Pt3Se4Te2 (C2/m, monoclinic), (100) surface plane, thickness t = 13.4 Å
functional: GGA-PBEsol
average DOS within approximately ±0.2 eV of the Fermi level: 0.390 states/eV per atom

AgO (P42/mmc), (101) surface, 8.3 Å film
functional: GGA-PBE
remark: doubtful: it includes the strain energy of another functional's geometry
surface energy σ: 0.59 J/m2